YCd2BiO6 [R3], neutral Cd vacancy (site 1 of 2), 40-atom cell, from the pure elements by DFT-LDA (remark: doubtful: it includes the strain energy of another functional's geometry) => formation energy 5.73 eV
triclinic molybdenum ruthenium telluride (Mo₂RuTe₄) [#1], V_Ru× center (site 2 of 2), 28-atom cell, from the pure elements by GGA-PBEsol => formation energy 2.29 eV
AlB2-type ScZn₂, V_Sc× center, 36-atom cell, Sc-rich by mBEEF (remark: doubtful: it includes the strain energy of another functional's geometry) => formation energy 2.72 eV
Cu2ZnSnS4 [P-42m], neutral Sn vacancy, 32-atom cell, from the pure elements by r2SCAN meta-GGA => formation energy 3.40 eV
tetragonal Sc₅AuAl₄ intermetallic [#123], V_Sc× center (site 2 of 3), 40-atom cell, from the pure elements by r²SCAN-L (remark: doubtful: it includes the strain energy of another functional's geometry) => formation energy 1.20 eV
orthorhombic Cu₂ZnSnSe₂Te₂ [#42], V_Se× center, 32-atom cell, from the pure elements by r2SCAN meta-GGA => formation energy 1.97 eV
tetragonal MnFe₉CoPt intermetallic [#99], V_Fe× center (site 3 of 6), 24-atom cell, from the pure elements by r²SCAN+rVV10 (remark: doubtful: it includes the strain energy of another functional's geometry) => formation energy 2.25 eV
tetragonal bismuth tungstate (Bi₂WO₆) [#136], Hᵢ× center, 36-atom cell, from the pure elements by GGA-PBEsol => formation energy 2.18 eV